First-principles data

With DFT-r2SCAN, we obtain for Ag2MgCl2I2 [I4/mmm] (at 1.5 GPa) a volume of 26.4 Å³ per atom.